First-principles data

Calculations on N on O's site next to interstitial H in α-quartz SiO2 [P3221] (charge +1, C1 symmetry, local vibrational mode: the only one, mainly a stretch of N-H) with r2SCAN yield a harmonic frequency shift on replacing the defect's hydrogen with deuterium of -896.1 cm⁻¹, a harmonic H/D frequency ratio with the defect's H replaced by D of 1.368 and a harmonic ¹⁴N → ¹⁵N isotope shift for the defect N atom of -7.3 cm⁻¹.
Calculations on the C_O-Si_Al associate in α-alumina [R-3c] (charge -3, C1 symmetry, local vibrational mode: the 2nd highest of 2) with r2SCAN (remark: its lab check passed, but had no case like this) yield a harmonic vibrational frequency shift on substituting ³⁰Si for the defect's ²⁸Si of -0.9 cm⁻¹ and a Δω_harm (¹²C→¹³C at defect C) of -27.6 cm⁻¹.